[r2SCAN] rhombohedral Au2 Ga1 Sb1 (R-3m): density = 11.63 g/cm³, mean distance to the nearest neighbour = 2.712 Å, lattice constant a = 4.031 Å, lattice constant c = 17.82 Å, mean distance from the Ga site to its 6 nearest neighbours = 2.658 Å
[LDA] monoclinic Co1 Ge4 Ir3 (Pm): density of states within about 0.4 eV of the Fermi level = 0.622 states/eV per atom
[HSE06] monoclinic Br4 In2 K1 Na1 (P2/m): calculated smallest direct gap = 3.208 eV
[PBEsol] trigonal Mg2 P2 Sr1 (P-3m1), uniaxial strain ε = +1.6% along [0001]: energy relative to the unstrained cell = 1.587 meV/atom, uniaxial stress, positive in tension = 1.432 GPa